Within HSE06, V4Si2CN (space group P-3m1) is found to have a lowest zone-center optical phonon frequency (negative if imaginary) of 143.1 cm⁻¹.